[vdW-DF3-opt2] TaTeSe (C2/m): crystal density = 8.99 g/cm^3, ΔE vs. competing phases = 15 meV per atom, DOS at the Fermi level = 0.54 per eV per atom
[DFT (r2SCAN)] Zn3Y2P4 (P6_3/mmc, no. 194): calculated direct gap Eg^dir = 1.35 eV